Simulation summary

- (010)-oriented orthorhombic NiPdGe₂ surface (space group Pmc2₁, No. 26), 6.0 Å film: GGA-PBE (remark: doubtful: it includes the strain energy of another functional's geometry) surface energy 1.4 J/m²
- wurtzite AlN (space group P63mc), (10-10) surface, 8.1 Å film: PET-OMAD-S (machine-learned potential) surface energy 2.2 J/m²
- (100)-oriented tetragonal Zn₂MnCa surface (space group P4/nmm, No. 129), 8.1 Å film: MACE-MPA-0 (machine-learned potential) surface energy 0.3 J/m²
- (001)-oriented C54 TiGe₂ surface (space group Fddd, No. 70), 8.8 Å film: MACE-MPA-0 (machine-learned potential) surface energy 1.4 J/m²
- (001)-oriented C49 ZrSi₂ surface, 5.5 Å film: PET-OMat-S (machine-learned potential) surface energy 1.6 J/m²
- (010)-oriented orthorhombic Al₄TaTi surface (space group Amm2, No. 38), 3.9 Å film: PET-OMAD-S (machine-learned potential) surface energy 1.9 J/m²
- Ge2BiSbTe5 (space group Cm), (010) surface, 12.1 Å film: LAK (remark: doubtful: it includes the strain energy of another functional's geometry) surface energy 0.1 J/m²
- TiVO4 (space group I-4m2), (100) surface, 3.7 Å film: GGA-PBE (remark: doubtful: it includes the strain energy of another functional's geometry) surface energy 0.5 J/m²
- (100)-oriented tetragonal Li₃PSe₄ surface (space group I4̄2m, No. 121), 6.0 Å film: PET-OMAD-S+D3(BJ) (machine-learned potential) surface energy 0.6 J/m²
- (110)-oriented B2 OsHf surface, 6.8 Å film: GGA-PBEsol surface energy 2.9 J/m²
- (112̄0)-oriented trigonal AlGaNAs surface (space group P3m1, No. 156), 3.6 Å film: GGA-PBE surface energy 0.1 J/m²
- wurtzite CdSe (space group P63mc), (11-20) surface, 6.5 Å film: SevenNet-l3i5 (machine-learned potential) surface energy 0.3 J/m²
- (001)-oriented monoclinic CoIrSi₂ surface (space group P2₁, No. 4), 9.2 Å film: SevenNet-l3i5 (machine-learned potential) surface energy 1.2 J/m²
- (010)-oriented orthorhombic InS surface, 10.7 Å film: MACE-MPA-0+D3(BJ) (machine-learned potential) surface energy 0.8 J/m²
- half-Heusler HfNiSn (space group F-43m), (110) surface, 4.3 Å film: r²SCAN surface energy 1.9 J/m²
- (101̄0)-oriented hexagonal VPtSi surface (space group P6₃/mmc, No. 194), 10.9 Å film: GGA-PBEsol surface energy 1.9 J/m²
- (112̄0)-oriented trigonal ordered ZnS₀.₅Se₀.₅ surface (space group P3m1, No. 156), 5.9 Å film: PET-OMat-S (machine-learned potential) surface energy 0.3 J/m²
- (010)-oriented orthorhombic ordered Cd₀.₂₅Zn₀.₇₅S surface (space group Amm2, No. 38), 9.3 Å film: GGA-PBEsol surface energy 1.4 J/m²
- (100)-oriented monoclinic ordered W₀.₅Mo₀.₅Si₂ surface (space group C2/m, No. 12), 15.6 Å film: DFT-LDA (remark: doubtful: it includes the strain energy of another functional's geometry) surface energy 2.7 J/m²
- (0001)-oriented rhombohedral Sc₂O₃ surface (space group R3̄c, No. 167), 4.8 Å film: GGA-PBE surface energy 1.4 J/m²
- (010)-oriented monoclinic Al₃Ga₂P₂As₃ surface (space group Cm, No. 8), 5.9 Å film: PET-OMat-S (machine-learned potential) surface energy 0.7 J/m²
- (112̄0)-oriented rhombohedral CrNaSe₂ surface (space group R3̄m, No. 166), 7.4 Å film: GGA-PBEsol surface energy 0.7 J/m²
- (010)-oriented orthorhombic In₃P₂Sb surface (space group Imm2, No. 44), 19.3 Å film: PET-MAD-S 1.6 (machine-learned potential) surface energy 0.7 J/m²
- Al2PAs (space group R3m), (11-20) surface, 13.8 Å film: PW91 (remark: doubtful: it includes the strain energy of another functional's geometry) surface energy 0.8 J/m²